First-principles data

[EAM (force field)] Fe2Co2Pd3Ni [P2/m]: B_0 = 170 GPa
[PET-OMAD-S (machine-learned potential)] Cs₄Si₃Se₃ [Fmm2]: softest optical mode frequency at q = 0 (negative if unstable) = -33.78 cm-1
[LDA] Ga₄Al₃As₇ [Cm], +1.2% biaxial strain in the (100) plane: V/N = 22.8 Å^3/atom
[mBJ] Al₃P₂As [P3m1]: m_h* (harmonic average over directions) = 0.383 m_e